First-principles data

With vdW-DF-cx, we obtain for the neutral germanium vacancy (V_{Ge}) (site 3 of 3) in Ge3Si [P2_1/m, monoclinic] (32-atom cell, Ge-rich) (remark: doubtful: it includes the strain energy of another functional's geometry) a formation enthalpy of 1.7 eV.

With r2SCAN, we obtain for Rh4CuNiAl6 [C2/m] a mixing enthalpy with respect to Cmmm Rh2CuAl3 and Cmmm Rh2NiAl3 of 1.869 meV atom⁻¹.

Calculations on the neutral niobium vacancy (V_{Nb}) in Cr3Si-type Nb3Sb (32-atom cell, Nb-rich) with r2SCAN yield a formation enthalpy of 2.6 eV.

With r2SCAN, we obtain for lithium at the tungsten position (Li_{W}) in hexagonal tungsten disilicide (1 in 9) a lattice parameter a of 4.620 Å, a unit-cell parameter c of 6.524 Å, an average distance from the dopant site to its 10 nearest neighbors of 2.604 Å and a volume change per atom of 0.349 %.

Calculations on Br4Cu2Zn [I-42m, tetragonal] with PBEsol yield a min. optical phonon freq. at Γ (imag. as negative) of 53.26 cm⁻¹.

Calculations on Ba2MgAs2 [Cmc21] with r2SCAN+SOC yield a calculated band-gap energy of 1.2 eV.

With rVV10, we obtain for Bi2PoSe2 [R3m, rhombohedral] a polycrystalline shear modulus in the Voigt-Reuss-Hill approximation of 21.58 GPa, an isotropic Young's modulus in the Voigt–Reuss–Hill (VRH) scheme of 54.87 GPa, a stiffness matrix element C11 of 77.68 GPa, a stiffness matrix element C12 of 22.99 GPa and a stiffness matrix element C13 of 28.10 GPa.

With PBEsol, we obtain for a neutral Si-on-Cu antisite in ScCu2Si [Cmcm] (32-atom cell) a DOS near E_F (about ±0.4 eV) of 0.341 states/eV per atom.

With r2SCAN+rVV10, we obtain for the (111) surface plane of dinickel boride (Ni2B) [Fm-3m, cubic] (8.3 Å film) a work function Φ of 4.7 eV.

Calculations on the (100) surface of HfNi2Si2 [P4/nmm] (3.7 Å film) with PET-OMat-S (machine-learned potential) yield a surface energy σ of 1.8 J/m2.

Calculations on the (100) surface of LaAgO [P4/nmm] (6.0 Å film) with LDA yield an IP of 2.7 eV.

With HSE06, we obtain for the neutral zinc vacancy (V_{Zn}) (site 1 of 2) in Au6CaZn6 [C2/m, monoclinic] (26-atom cell, from the pure elements) (remark: doubtful: it includes the strain energy of another functional's geometry) a formation enthalpy of 0.9 eV.

With SevenNet-l3i5 (machine-learned potential), we obtain for S2SnSr [Pmn2_1, orthorhombic] an average volume per atom of 27 Å³ per atom.

Calculations on the (010) surface of La6GeSe5 [C2/m] (6.4 Å film) with r2SCAN+SOC (remark: doubtful: it includes the strain energy of another functional's geometry) yield a surface energy σ of 0.9 J/m2.

With rVV10, we obtain for LaFI2 [P63/mmc] a m_h* (harmonic average over directions) of 0.735 mₑ.

Calculations on gold at the palladium position (Au_{Pd}) (site 1 of 4) in Ag2NbPd9 [P4/mmm, tetragonal] (1 in 18) with SCAN+rVV10 yield a DOS near E_F (about ±0.4 eV) of 0.769 states/eV per atom.

With PET-OMat-S (machine-learned potential), we obtain for BaLa2Co [R3m] a bulk modulus B_0 of 19 GPa.

With WC, we obtain for the (010) surface plane of Ca2MgS3 [Immm, orthorhombic] (13.8 Å film) a conduction band minimum below the vacuum level of 2.1 eV.

With r2SCAN+rVV10, we obtain for the (110) surface plane of Ni2PdSc3 [P4/mmm, tetragonal] (8.9 Å film) a surface energy σ of 1.6 J/m2.

With rSCAN, we obtain for BaSrIn4O8 [Pm] a formation energy per atom of -2.2 eV/atom.

Calculations on titanium at the hafnium position (Ti_{Hf}) in Co2HfSi2 [I4/mmm, tetragonal] (1 in 5) with r2SCAN yield a DOS near E_F (about ±0.4 eV) of 0.486 states/eV per atom.

With PBEsol, we obtain for the (100) surface plane of barium trisulfide (BaS3) [Aea2, orthorhombic] (10.3 Å film) an IP of 4.3 eV.

With MACE-MPA-0 (machine-learned potential), we obtain for Al2Ga5InN4P4 [P1, triclinic] a polycrystalline longitudinal elastic wave velocity v_l of 5.668 km/s, a transverse elastic wave velocity in the polycrystal of 2.988 km/s and a θ_D from the mean sound velocity of 393.6 K.

With PBEsol, we obtain for magnesium at the gold position (Mg_{Au}) in AuKSe2 [P4/mbm, tetragonal] (25% Mg) a calculated widest gap in the density of states around E_F of 0.476 eV and a calculated energy separation between the highest filled and lowest empty states of 0.000 eV.

With PBEsol, we obtain for antimony at the tellurium position (Sb_{Te}) (4-fold site) in AlCsTe2 [C2, monoclinic] (1 in 16) a lattice parameter a of 13.67 Å, a unit cell dimension b of 7.830 Å, a unit-cell parameter c of 6.625 Å, an average distance from the dopant site to its 2 nearest neighbors of 2.661 Å and a volume change per atom of -3.039 %.

With r2SCAN, we obtain for CrPPt5 [P4/mmm, tetragonal] a DOS near E_F (about ±0.4 eV) of 0.662 states/eV per atom, a spin polarization P close to the Fermi level of 63.72 % and a highest spin magnetic moment among all atomic sites of 3.428 Bohr magnetons.

Calculations on neutral platinum on the calcium site (Pt_{Ca}) in Ca2PdPt8Sr [C2/m, monoclinic] (36-atom cell, from the pure elements) with PET-MAD-S 1.6 (machine-learned potential) yield a formation enthalpy of 3.4 eV.

Calculations on AgCo5CuNi [P2, monoclinic] with r2SCAN yield a DOS near E_F (about ±0.4 eV) of 0.835 states/eV per atom, a spin polarization P close to the Fermi level of -68.28 % and a highest spin magnetic moment among all atomic sites of 2.071 Bohr magnetons.

Calculations on Zn substituting for In (next to 2 Ca, 8 In and 2 Rh) in CaRhIn4 [Pmma] (1 in 16) with HSE06 yield a DOS near E_F (about ±0.4 eV) of 0.253 states/eV per atom.

With PBEsol, we obtain for gallium at the nickel position (Ga_{Ni}) (site 5 of 5) in Fe2MnNi5Pt2 [P4mm, tetragonal] (5% Ga) a DOS near E_F (about ±0.4 eV) of 1.150 states/eV per atom, a spin polarization P close to the Fermi level of -29.22 %, a total spin moment m_s of the cell of 47.82 Bohr magnetons and a highest spin magnetic moment among all atomic sites of 3.194 Bohr magnetons.

Calculations on AsCaZn [C2/m, monoclinic] with SG4 (remark: doubtful: it includes the strain energy of another functional's geometry) yield a formation energy per atom of -0.7 eV/atom.

With HSE12s, we obtain for a thin (10-10)-oriented layer of AlCo3Sc2 (about 9 Å thick (on the ordered crystal's own axes)) a net magnetization of 0.7 μB/atom.